Relaxed structures from a DFT study of interstitial C near the interface of Al2O3 on 4H-SiC(0001)

They can include metastable forms and reference structures, such as a clean host or a free molecule. Learned potentials proposed many of the starting structures, and made any amorphous part.

A periodic cell (Al50C76H4O81Si75, charge +1, net moment 1 μB), relaxed in r2SCAN:
286
Lattice="11.0974 0 0 -0.4268 11.0892 0 0.2194 0.2714 24.2736" pbc="T T T"
C 11.056 0.242 0.045
C 8.148 0.812 0.146
C 7.301 3.756 0.237
C 4.268 4.465 0.156
C 6.476 6.691 0.183
C 8.661 8.947 0.245
C 5.145 1.515 0.344
C 10.327 3.146 0.269
C 3.455 7.623 0.271
C 5.562 9.658 0.263
C 2.207 2.36 0.398
C 1.297 5.307 0.383
C 9.469 6.029 0.416
Si 4.746 6.226 0.74
Si 6.483 0.286 0.846
Si 8.606 2.543 0.81
Si 1.722 7.103 0.8
Si 6.89 8.427 0.807
C 2.502 10.416 0.84
Si 9.002 10.715 0.841
Si 0.452 1.895 0.883
Si 5.595 3.297 0.857
Si 7.733 5.483 0.882
Si 9.937 7.768 0.921
Si 2.639 4.103 1.004
Si 3.491 1.149 1.076
Si 10.711 4.797 1.069
Si 3.983 9.21 1.091
C 1.455 10.191 1.709
C 8.624 2.551 2.747
C 4.76 6.264 2.705
C 6.946 8.461 2.735
C 6.492 0.333 2.767
C 0.519 1.824 2.795
C 5.625 3.309 2.768
C 7.761 5.512 2.781
C 1.786 7.04 2.756
C 9.948 7.759 2.801
C 9.066 10.701 2.751
C 3.521 1.133 2.915
C 2.639 4.064 2.858
C 10.744 4.791 2.899
C 3.967 9.214 2.926
C 1.011 9.948 2.97
Si 9.89 1.336 3.419
Si 6.918 2.066 3.396
Si 9.021 4.272 3.443
Si 6.05 5.035 3.397
Si 3.075 5.797 3.42
Si 8.209 7.237 3.405
Si 5.255 7.955 3.43
Si 7.348 10.191 3.398
Si 1.822 0.708 3.543
Si 3.953 2.86 3.491
Si 0.93 3.558 3.478
Si 0.102 6.524 3.467
Si 10.299 9.472 3.452
Si 4.392 10.954 3.498
Si 2.308 8.66 3.558
C 9.898 1.33 5.318
C 6.909 2.064 5.303
C 9.035 4.277 5.331
C 6.052 5.031 5.301
C 3.073 5.778 5.323
C 0.097 6.51 5.348
C 8.207 7.242 5.305
C 5.227 7.966 5.327
C 10.335 9.469 5.328
C 7.346 10.191 5.301
C 1.793 0.596 5.384
C 3.933 2.823 5.363
C 0.939 3.54 5.354
C 2.235 8.702 5.403
C 4.36 10.941 5.367
Si 7.762 5.519 5.945
Si 6.501 0.339 5.957
Si 3.516 1.091 5.99
Si 0.494 1.826 5.986
Si 8.607 2.557 5.955
Si 5.647 3.309 5.957
Si 2.647 4.05 5.974
Si 10.745 4.776 5.967
Si 4.784 6.253 5.964
Si 1.795 6.978 6.005
Si 9.904 7.737 5.96
Si 6.927 8.468 5.955
Si 3.955 9.204 5.993
Si 0.94 9.943 5.99
Si 9.044 10.696 5.955
C 6.484 0.328 7.834
C 8.602 2.551 7.841
C 5.642 3.303 7.839
C 10.744 4.768 7.848
C 7.764 5.519 7.828
C 4.775 6.25 7.847
C 9.897 7.736 7.833
C 6.909 8.467 7.839
C 9.041 10.689 7.834
C 3.497 1.077 7.854
C 0.506 1.808 7.856
C 2.642 4.037 7.854
C 1.789 6.975 7.877
C 3.93 9.204 7.87
C 0.938 9.935 7.858
Si 8.175 0.82 8.473
Si 5.213 1.572 8.464
Si 2.218 2.308 8.482
Si 10.309 3.035 8.471
Si 7.34 3.809 8.489
Si 4.355 4.526 8.48
Si 1.351 5.249 8.501
Si 9.466 6.016 8.478
Si 6.487 6.739 8.488
Si 3.498 7.477 8.505
Si 0.501 8.206 8.498
Si 8.61 8.96 8.477
Si 5.637 9.696 8.505
Si 2.643 10.44 8.496
Si -0.346 11.163 8.481
C 5.2 1.576 10.328
C 10.294 3.011 10.345
C 9.475 6.023 10.348
C 8.598 8.959 10.35
C 8.149 0.805 10.362
C 2.219 2.304 10.378
C 7.341 3.818 10.404
C 4.348 4.514 10.371
C 1.342 5.227 10.399
C 6.485 6.73 10.368
C 3.481 7.473 10.399
C 0.502 8.191 10.387
C 5.617 9.69 10.409
C 2.633 10.444 10.387
C 10.752 11.142 10.363
Si 0.499 1.79 10.942
Si 8.58 2.524 10.926
Si 9.021 10.674 10.946
Si 6.436 0.332 11.015
Si 3.504 1.083 10.976
Si 5.637 3.289 10.964
Si 2.641 4.024 10.972
Si 10.701 4.746 10.985
Si 4.787 6.245 10.99
Si 1.77 6.943 10.997
Si 9.874 7.741 11.002
Si 6.896 8.446 11.034
Si 3.908 9.2 11.007
Si 0.934 9.909 11.004
Si 7.799 5.563 11.064
H 0.537 1.75 12.416
H 4.762 6.208 12.481
O 3.62 1.159 12.646
O 8.451 2.436 12.582
O 5.603 3.185 12.634
O 2.774 4.014 12.646
O 10.561 4.655 12.564
O 6.913 8.303 12.629
O 0.93 9.717 12.649
O 9.079 10.727 12.581
O 6.224 0.439 12.657
O 7.983 5.716 12.694
O 1.83 6.883 12.653
O 9.747 7.897 12.653
O 3.806 9.315 12.652
Al 4.271 10.89 13.544
Al 4.003 2.875 13.574
Al 8.081 7.405 13.6
Al 6.895 2.269 13.727
Al 9.333 4.054 13.684
Al 2.014 8.466 13.711
Al 10.121 9.401 13.75
Al 9.563 1.013 13.809
Al 2.547 5.391 13.952
O 10.325 2.587 14.168
O 10.451 11.073 14.485
O 7.957 0.988 14.639
O 5.047 1.818 14.632
O 7.699 3.71 14.582
O 3.913 4.337 14.744
O 2.875 7.05 14.736
O 8.658 8.866 14.662
O 2.715 10.088 14.67
O 0.463 8.715 14.784
O 2.013 1.609 14.918
Al 1.086 10.979 14.877
O 1.246 4.517 14.952
Al 0.709 2.762 15.084
O 9.707 5.201 15.057
O 5.147 10.425 15.176
O 7.555 6.785 15.27
Al 7.852 5.084 15.713
Al 6.678 11.144 15.818
Al 0.098 5.473 15.934
Al 3.837 9.542 16.105
Al 4.673 1.28 16.273
Al 8.071 8.334 16.266
Al 4.403 4.324 16.428
Al 2.867 7.108 16.492
O 0.979 6.836 16.614
Al 0.365 8.56 16.604
O 0.601 10.562 16.628
O 10.967 2.346 16.659
O 6.179 4.31 16.721
O 4.554 7.945 16.758
O 6.331 1.318 16.886
O 7.374 9.991 16.936
O 2.331 8.8 16.963
O 3.997 2.701 17.143
O 9.679 8.402 17.132
O 3.483 11.003 17.145
O 3.226 5.47 17.249
O 8.754 4.995 17.308
Al 0.233 0.852 17.487
Al 6.805 2.875 17.626
O 0.244 4.674 17.568
Al 9.944 3.536 17.701
O 7.202 7.46 17.793
O 8.479 2.501 17.926
Al 1.889 10.363 17.945
Al 1.795 5.105 18.311
Al 5.431 7.718 18.301
O 1.813 1.016 18.355
Al 8.5 6.381 18.367
O 9.675 11.241 18.52
Al 3.197 2.076 18.589
O 0.563 8.933 18.607
Al 7.107 10.246 18.713
Al 9.883 8.898 18.911
O 5.531 9.477 18.921
O 2.26 3.522 19.134
Al 9.077 1.433 19.309
O 10.425 2.749 19.293
O 6.163 3.313 19.316
O 5.495 6.189 19.432
O 9.709 7.148 19.405
O 7.281 0.771 19.517
O 4.505 1.122 19.514
O 3.683 7.79 19.538
O 1.569 6.3 19.603
Al 1.911 8.137 19.564
O 2.538 9.968 19.598
O 8.288 9.36 19.674
Al 4.226 10.409 19.654
O 8.154 5.322 19.772
Al 6.514 4.903 19.968
Al 0.846 2.959 20.068
Al 5.925 1.917 20.399
Al 4.402 6.761 20.727
O 1.332 1.481 20.929
Al 9.308 6.168 20.907
O 9.432 0.965 21.043
O 10.431 9.606 21.094
O 0.679 4.222 21.238
Al 11.056 0.312 21.384
Al 1.447 5.908 21.402
O 1.682 8.181 21.413
Al 8.457 9.156 21.459
O 4.335 10.246 21.462
O 4.305 2.557 21.552
O 3.377 5.528 21.555
O 10.83 6.67 21.729
O 8.172 7.348 21.665
O 7.126 2.241 21.82
O 6.418 5.02 21.796
O 5.537 7.73 21.758
Al 2.793 1.507 21.956
Al 2.811 9.427 21.96
O 7.102 10.23 22.022
O 9.191 4.594 22.053
Al -0.034 8.336 22.324
Al 8.208 0.831 22.378
Al 6.764 6.717 22.503
O 1.851 10.839 22.545
Al 7.623 3.854 22.55
Al 3.894 4.088 22.569
Al 5.513 9.434 22.579
Al 10.826 4.255 22.753
O 10.845 0.87 23.009
O 9.309 9.133 23.107
O 2.587 2.772 23.2
O 1.249 5.324 23.235
O 3.711 8.534 23.204
H 5.313 1.775 23.523
H 9.732 6.307 23.601
Si 1.11 10.355 24.144
C 0.673 8.532 24.251

A periodic cell (Al50C76H4O81Si75, charge -2), relaxed in r2SCAN:
286
Lattice="11.0974 0 0 -0.4268 11.0892 0 0.2194 0.2714 24.2736" pbc="T T T"
C 8.169 0.784 0.115
C 10.314 3.061 0.218
C 7.303 3.733 0.217
C 4.27 4.423 0.179
C 6.479 6.641 0.228
C 0.44 8.185 0.211
C 8.684 8.898 0.25
C 5.589 9.614 0.16
C 0.05 0.079 0.272
C 5.163 1.5 0.313
C 3.425 7.493 0.262
C 2.58 10.458 0.268
C 2.201 2.317 0.381
C 1.284 5.213 0.368
C 9.453 5.966 0.431
Si 6.476 0.248 0.808
Si 8.595 2.504 0.798
Si 4.73 6.177 0.784
Si 6.893 8.389 0.793
Si 0.445 1.82 0.893
Si 5.595 3.253 0.852
Si 7.724 5.437 0.916
Si 1.703 6.986 0.878
Si 3.921 9.194 0.895
Si 0.865 9.892 0.882
Si 8.997 10.668 0.857
Si 3.48 1.048 0.986
Si 2.625 4.034 1.015
Si 9.918 7.686 1.007
Si 10.698 4.723 1.06
C 6.46 0.283 2.721
C 8.586 2.505 2.723
C 4.728 6.212 2.716
C 1.739 6.907 2.747
C 6.908 8.424 2.706
C 3.883 9.201 2.739
C 0.911 9.927 2.738
C 9.013 10.653 2.746
C 3.462 1.038 2.827
C 0.475 1.789 2.779
C 5.592 3.253 2.752
C 2.611 3.995 2.848
C 7.727 5.457 2.795
C 10.704 4.717 2.88
C 9.889 7.696 2.852
Si 1.739 0.528 3.415
Si 9.855 1.284 3.394
Si 6.88 2.009 3.366
Si 3.899 2.761 3.441
Si 8.989 4.216 3.437
Si 6.009 4.984 3.398
Si 3.037 5.74 3.446
Si 8.17 7.195 3.417
Si 5.169 7.944 3.38
Si 10.317 9.434 3.44
Si 7.308 10.147 3.376
Si 4.329 10.875 3.406
Si 0.899 3.493 3.464
Si 0.069 6.461 3.484
Si 2.16 8.606 3.474
C 2.866 8.25 5.174
C 1.409 8.637 5.177
C 1.725 0.57 5.312
C 9.845 1.298 5.3
C 6.875 2.013 5.277
C 3.903 2.709 5.321
C 0.895 3.479 5.338
C 8.983 4.208 5.322
C 6.021 4.967 5.293
C 3.051 5.6 5.315
C 0.037 6.356 5.34
C 8.221 7.177 5.307
C 5.356 7.888 5.278
C 10.134 9.481 5.317
C 7.264 10.162 5.282
C 4.332 10.89 5.303
Si 6.438 0.302 5.912
Si 3.454 0.995 5.924
Si 0.459 1.782 5.937
Si 8.561 2.509 5.927
Si 5.603 3.248 5.913
Si 2.621 3.939 5.933
Si 10.697 4.693 5.941
Si 7.73 5.471 5.918
Si 4.733 6.215 5.906
Si 1.78 6.945 5.898
Si 9.931 7.691 5.912
Si 6.97 8.408 5.923
Si 8.929 10.683 5.927
Si 4.125 9.134 5.954
Si 0.708 9.998 5.967
C 6.449 0.3 7.812
C 3.463 1.039 7.814
C 0.471 1.779 7.833
C 8.569 2.518 7.827
C 5.611 3.264 7.811
C 2.615 3.984 7.829
C 10.716 4.725 7.834
C 7.742 5.485 7.81
C 4.756 6.221 7.813
C 1.772 6.958 7.812
C 9.882 7.708 7.806
C 6.899 8.437 7.826
C 3.931 9.188 7.849
C 0.892 9.936 7.85
C 8.994 10.672 7.827
Si 5.174 1.537 8.425
Si 2.188 2.269 8.446
Si 10.282 3.005 8.445
Si 4.325 4.497 8.428
Si 1.338 5.234 8.434
Si 9.451 5.991 8.437
Si 3.472 7.453 8.423
Si 0.492 8.182 8.422
Si 8.597 8.932 8.445
Si 2.616 10.411 8.439
Si 8.136 0.795 8.452
Si 7.312 3.78 8.451
Si 6.466 6.709 8.451
Si 5.622 9.667 8.482
Si 10.712 11.148 8.461
C 5.177 1.553 10.307
C 10.271 2.992 10.335
C 4.33 4.491 10.335
C 9.463 6.006 10.321
C 3.464 7.447 10.35
C 0.492 8.17 10.346
C 8.584 8.941 10.334
C 10.72 11.129 10.348
C 8.117 0.789 10.355
C 2.197 2.28 10.367
C 7.323 3.8 10.377
C 1.335 5.212 10.357
C 6.473 6.704 10.354
C 5.602 9.66 10.398
C 2.615 10.425 10.363
Si 0.475 1.77 10.919
Si 8.555 2.51 10.901
Si 5.621 3.272 10.918
Si 2.626 4.008 10.938
Si 10.7 4.736 10.942
Si 4.764 6.223 10.942
Si 0.909 9.888 10.95
Si 8.995 10.66 10.921
Si 6.407 0.303 10.994
Si 3.487 1.066 10.958
Si 7.795 5.541 11.034
Si 1.76 6.926 10.954
Si 9.872 7.727 10.961
Si 6.886 8.421 11.01
Si 3.881 9.165 10.957
H 0.509 1.732 12.396
H 4.725 6.188 12.437
O 10.603 4.681 12.532
O 6.182 0.371 12.634
O 3.631 1.162 12.646
O 8.429 2.455 12.571
O 5.61 3.206 12.599
O 2.776 4.026 12.63
O 1.84 6.876 12.632
O 9.759 7.899 12.627
O 6.924 8.273 12.614
O 3.748 9.259 12.623
O 0.886 9.7 12.607
O 9.061 10.739 12.563
O 8.032 5.68 12.68
Al 4.241 10.84 13.476
Al 4.018 2.922 13.551
Al 9.339 4.145 13.637
Al 8.136 7.426 13.562
Al 9.559 1.071 13.748
Al 6.9 2.368 13.748
Al 2.017 8.504 13.662
Al 10.164 9.454 13.686
Al 2.549 5.447 13.909
O 10.312 2.651 14.136
O 10.473 11.145 14.418
O 7.96 1.043 14.617
O 5.131 1.971 14.645
O 7.729 3.78 14.6
O 8.708 8.913 14.627
O 2.717 10.162 14.608
O 3.931 4.416 14.728
O 2.877 7.106 14.73
O 0.475 8.789 14.781
O 2.021 1.694 14.887
Al 1.088 11.064 14.866
Al 0.697 2.825 15.043
O 1.264 4.574 14.955
O 9.757 5.256 15.044
O 5.151 10.474 15.141
O 7.615 6.831 15.242
Al 7.939 5.148 15.728
Al 6.68 11.196 15.785
Al 0.133 5.512 15.97
Al 3.821 9.629 16.069
Al 4.73 1.397 16.249
Al 8.139 8.393 16.224
Al 4.433 4.414 16.414
Al 2.835 7.18 16.486
O 10.948 2.414 16.624
O 0.969 6.91 16.623
Al 0.364 8.637 16.606
O 0.579 10.69 16.618
O 6.221 4.4 16.765
O 4.528 8.012 16.827
O 6.389 1.397 16.897
O 2.312 8.9 16.857
O 7.358 10.022 16.898
O 3.466 11.137 17.027
O 4.043 2.795 17.138
O 9.694 8.467 17.158
O 8.883 5.084 17.315
O 3.245 5.551 17.267
Al 0.223 0.966 17.55
O 0.34 4.723 17.63
Al 6.834 2.963 17.701
Al 10.029 3.589 17.744
O 7.276 7.451 17.717
Al 1.913 10.462 17.856
O 8.517 2.649 18.083
Al 5.614 7.783 18.221
O 1.837 1.124 18.36
Al 1.87 5.186 18.416
Al 8.633 6.491 18.365
O 9.638 11.244 18.517
Al 3.273 2.131 18.583
O 0.577 9.071 18.61
Al 7.115 10.316 18.685
O 5.529 9.494 18.881
Al 9.897 9.084 18.993
O 10.627 2.627 19.214
O 2.37 3.574 19.199
Al 9.135 1.474 19.39
O 6.145 3.472 19.363
O 9.821 7.239 19.424
O 2.671 10.035 19.365
O 7.364 0.819 19.535
O 4.595 1.197 19.472
O 5.345 6.471 19.532
O 8.172 9.289 19.602
O 1.685 6.448 19.684
Al 4.297 10.475 19.681
O 8.121 5.514 19.761
Al 1.774 8.428 19.835
Al 6.46 5.129 19.959
Al 1 2.848 20.105
Al 5.898 2.064 20.469
O 3.391 8.153 20.576
Al 9.428 6.282 20.93
O 10.198 9.735 20.886
O 1.512 1.374 21.015
Al 4.41 6.915 21.105
O 9.607 1.185 21.18
O 0.659 4.186 21.174
Al 1.498 5.808 21.436
Al 8.533 9.19 21.407
O 4.524 10.332 21.436
Al 11.141 0.275 21.472
O 1.356 9.066 21.523
O 4.407 2.565 21.597
O 3.412 5.47 21.597
O 11.018 6.837 21.735
O 8.283 7.399 21.71
O 7.197 2.345 21.785
O 6.446 5.154 21.787
O 5.743 7.893 21.85
O 7.286 10.371 21.947
O 9.243 4.688 22.009
Al 3.021 9.337 22.046
Al 2.962 1.446 22.126
Al 8.265 0.953 22.387
Al 7.651 3.959 22.534
Al 5.774 9.611 22.486
Al 3.92 4.068 22.635
Al 6.888 6.794 22.584
Al 0.018 8.485 22.576
Al 10.838 4.192 22.743
O 2.735 10.961 23.003
O 0.359 0.407 23.117
O 3.515 8.002 23.087
O 9.397 9.149 23.095
O 2.586 2.818 23.17
O 1.228 5.238 23.208
H 5.356 1.763 23.493
H 9.72 6.289 23.617

A periodic cell (Al50C76H4O81Si75, charge -2), relaxed in r2SCAN:
286
Lattice="11.0974 0 0 -0.4268 11.0892 0 0.2194 0.2714 24.2736" pbc="T T T"
C 8.172 0.79 0.114
C 10.317 3.068 0.219
C 7.303 3.736 0.216
C 4.271 4.425 0.178
C 6.477 6.646 0.228
C 0.435 8.188 0.195
C 8.682 8.905 0.248
C 5.587 9.619 0.164
C 0.052 0.087 0.27
C 5.162 1.502 0.316
C 3.422 7.494 0.263
C 2.578 10.455 0.283
C 2.203 2.32 0.383
C 1.286 5.219 0.363
C 9.452 5.97 0.426
Si 6.479 0.255 0.809
Si 8.6 2.512 0.797
Si 4.728 6.179 0.785
Si 6.893 8.394 0.792
Si 0.449 1.828 0.897
Si 5.595 3.255 0.853
Si 7.723 5.441 0.913
Si 1.695 6.993 0.872
Si 3.926 9.188 0.902
Si 0.853 9.886 0.879
Si 9.001 10.677 0.853
Si 3.479 1.048 0.995
Si 2.626 4.038 1.016
Si 9.916 7.69 0.996
Si 10.701 4.732 1.056
C 6.473 0.293 2.716
C 8.595 2.518 2.723
C 4.729 6.215 2.716
C 1.732 6.952 2.744
C 6.92 8.431 2.702
C 3.927 9.196 2.746
C 0.888 9.908 2.735
C 9.019 10.666 2.747
C 3.463 1.032 2.833
C 0.485 1.798 2.777
C 5.595 3.256 2.753
C 2.615 4.009 2.849
C 7.727 5.464 2.792
C 9.881 7.699 2.845
C 10.711 4.733 2.881
Si 1.744 0.522 3.44
Si 9.868 1.3 3.394
Si 6.891 2.018 3.367
Si 3.902 2.762 3.444
Si 8.995 4.229 3.434
Si 6.01 4.988 3.398
Si 3.03 5.766 3.447
Si 8.168 7.201 3.412
Si 5.192 7.94 3.379
Si 10.309 9.441 3.413
Si 7.317 10.157 3.373
Si 4.346 10.886 3.428
Si 0.907 3.505 3.465
Si 0.076 6.477 3.458
Si 2.249 8.705 3.472
C 2.632 8.015 5.18
C 2.189 9.454 5.173
C 1.695 0.708 5.317
C 9.855 1.312 5.3
C 6.904 2.041 5.276
C 3.923 2.702 5.322
C 0.894 3.545 5.343
C 9.009 4.241 5.322
C 6.035 4.982 5.293
C 3.099 5.551 5.325
C 0.059 6.455 5.342
C 8.211 7.199 5.303
C 5.305 7.932 5.264
C 10.265 9.459 5.309
C 7.325 10.166 5.276
C 4.425 10.918 5.293
Si 6.493 0.315 5.904
Si 3.476 0.97 5.904
Si 0.443 1.853 5.945
Si 8.577 2.529 5.927
Si 5.614 3.256 5.911
Si 2.645 3.907 5.944
Si 10.707 4.752 5.946
Si 7.736 5.486 5.918
Si 4.754 6.236 5.905
Si 9.903 7.716 5.928
Si 6.935 8.432 5.909
Si 3.904 9.151 5.872
Si 8.997 10.672 5.917
Si 1.805 6.729 5.98
Si 0.804 10.104 5.965
C 6.451 0.294 7.803
C 3.461 1.023 7.805
C 0.462 1.785 7.841
C 8.568 2.519 7.826
C 5.61 3.26 7.809
C 2.613 3.97 7.84
C 10.709 4.73 7.84
C 7.736 5.486 7.81
C 4.751 6.216 7.811
C 9.865 7.706 7.812
C 6.883 8.435 7.812
C 3.88 9.161 7.801
C 0.873 9.918 7.847
C 8.998 10.666 7.816
C 1.747 6.906 7.86
Si 8.133 0.788 8.443
Si 5.17 1.526 8.414
Si 2.189 2.251 8.448
Si 4.324 4.489 8.43
Si 9.438 5.988 8.446
Si 6.456 6.71 8.447
Si 3.461 7.443 8.422
Si 0.473 8.171 8.438
Si 8.579 8.934 8.44
Si 5.584 9.653 8.435
Si 2.605 10.393 8.419
Si 10.273 3.004 8.453
Si 7.307 3.777 8.45
Si 1.324 5.196 8.478
Si 10.704 11.141 8.459
C 8.111 0.781 10.348
C 5.169 1.545 10.298
C 10.261 2.988 10.342
C 4.322 4.481 10.338
C 9.453 6 10.327
C 6.462 6.699 10.348
C 3.45 7.434 10.347
C 8.57 8.937 10.328
C 10.712 11.122 10.346
C 2.192 2.265 10.37
C 7.316 3.795 10.377
C 1.323 5.188 10.386
C 0.481 8.159 10.352
C 5.577 9.648 10.364
C 2.603 10.414 10.355
Si 0.468 1.762 10.919
Si 8.544 2.502 10.902
Si 5.614 3.262 10.915
Si 2.622 3.99 10.948
Si 4.755 6.215 10.94
Si 3.866 9.154 10.946
Si 0.902 9.882 10.949
Si 8.986 10.655 10.918
Si 6.395 0.287 10.975
Si 3.482 1.052 10.955
Si 10.686 4.726 10.957
Si 7.781 5.538 11.036
Si 1.751 6.912 10.96
Si 9.856 7.723 10.962
Si 6.866 8.419 10.996
H 0.5 1.724 12.397
H 4.718 6.183 12.436
O 10.583 4.68 12.545
O 6.173 0.339 12.615
O 3.631 1.148 12.644
O 8.421 2.447 12.572
O 5.606 3.193 12.597
O 2.774 4.009 12.638
O 1.832 6.866 12.637
O 9.743 7.898 12.626
O 6.906 8.281 12.602
O 3.737 9.243 12.613
O 0.878 9.693 12.606
O 9.055 10.733 12.559
O 8.007 5.688 12.68
Al 4.239 10.819 13.464
Al 4.015 2.907 13.552
Al 8.113 7.429 13.556
Al 9.552 1.062 13.746
Al 9.333 4.131 13.651
Al 2.012 8.495 13.66
Al 10.155 9.447 13.685
Al 6.895 2.368 13.751
Al 2.549 5.437 13.913
O 10.306 2.64 14.139
O 10.466 11.137 14.417
O 7.952 1.037 14.613
O 5.135 1.967 14.645
O 7.724 3.777 14.603
O 8.693 8.913 14.624
O 2.713 10.149 14.602
O 3.931 4.407 14.73
O 2.875 7.097 14.73
O 0.468 8.781 14.778
O 2.019 1.685 14.882
Al 1.083 11.054 14.86
Al 0.695 2.816 15.042
O 1.261 4.565 14.956
O 9.752 5.245 15.054
O 5.148 10.463 15.133
O 7.608 6.828 15.241
Al 7.933 5.146 15.732
Al 6.675 11.187 15.78
Al 0.132 5.504 15.971
Al 3.818 9.622 16.063
Al 4.728 1.392 16.247
Al 8.135 8.389 16.223
Al 4.432 4.408 16.415
Al 2.833 7.174 16.486
O 10.947 2.408 16.625
O 0.966 6.903 16.623
Al 0.361 8.631 16.604
O 0.577 10.684 16.614
O 6.219 4.394 16.765
O 4.526 8.007 16.827
O 6.387 1.389 16.896
O 2.309 8.894 16.852
O 7.354 10.018 16.897
O 3.464 11.131 17.019
O 4.041 2.789 17.137
O 9.691 8.463 17.155
O 8.877 5.079 17.32
O 3.243 5.545 17.266
Al 0.222 0.959 17.549
O 0.337 4.719 17.632
Al 6.832 2.955 17.701
Al 10.027 3.584 17.745
O 7.274 7.448 17.717
Al 1.913 10.457 17.85
O 8.516 2.642 18.082
Al 5.611 7.78 18.221
O 1.837 1.117 18.357
Al 1.868 5.182 18.415
Al 8.63 6.488 18.366
O 9.638 11.236 18.517
Al 3.271 2.127 18.583
O 0.575 9.068 18.609
Al 7.112 10.313 18.684
O 5.528 9.49 18.882
Al 9.894 9.083 18.99
O 10.627 2.621 19.214
O 2.368 3.569 19.197
Al 9.135 1.468 19.389
O 6.144 3.469 19.363
O 9.818 7.239 19.423
O 2.675 10.026 19.355
O 7.362 0.816 19.534
O 4.595 1.194 19.47
O 5.343 6.469 19.531
O 8.171 9.289 19.603
O 1.685 6.445 19.681
Al 4.296 10.473 19.68
O 8.118 5.516 19.764
Al 1.775 8.427 19.833
Al 6.458 5.127 19.959
Al 1 2.844 20.105
Al 5.895 2.062 20.471
O 3.388 8.15 20.581
Al 9.428 6.283 20.93
O 10.198 9.73 20.892
O 1.516 1.37 21.012
Al 4.411 6.914 21.105
O 9.606 1.178 21.179
O 0.657 4.184 21.17
Al 1.499 5.806 21.433
Al 8.527 9.192 21.407
O 4.519 10.333 21.436
Al 11.143 0.273 21.473
O 1.357 9.076 21.518
O 4.406 2.56 21.598
O 3.414 5.468 21.595
O 11.02 6.839 21.73
O 8.285 7.401 21.714
O 7.197 2.345 21.784
O 6.445 5.155 21.788
O 5.745 7.894 21.847
O 7.28 10.372 21.949
O 9.244 4.688 22.008
Al 3.019 9.337 22.049
Al 2.96 1.441 22.133
Al 8.265 0.954 22.387
Al 7.651 3.96 22.534
Al 5.768 9.613 22.489
Al 3.921 4.066 22.635
Al 6.887 6.795 22.584
Al 0.013 8.491 22.561
Al 10.839 4.191 22.74
O 2.739 10.957 23.014
O 0.371 0.429 23.116
O 3.521 8.007 23.09
O 9.393 9.164 23.094
O 2.589 2.818 23.172
O 1.231 5.234 23.202
H 5.351 1.764 23.496
H 9.719 6.288 23.613
